Calculated properties

DFT (LDA) run on TiWO5 (Amm2) (remark: without LO-TO splitting) finished: highest phonon wavenumber at q = 0 (without LO–TO splitting) = 878 1/cm
DFT (PBE) run on ordered Mg0.5Cd0.5Cu2SiSe4 (Pm, no. 6), -1% isotropic strain within the (001) plane finished: computed VBM–CBM gap = 0.8 eV
PET-OMat-S (machine-learned potential) run on ordered Sc0.5In0.25Al0.25N (Pmmm, no. 47), +1.5% (001) biaxial strain, out-of-plane dimension fixed finished: strain energy per atom = 7.041 meV/atom, mean in-plane stress (negative in compression) = 6.508 GPa
rSCAN run on Rb2CuInF6 (Fm-3m) finished: average volume per atom = 16 Å³ per atom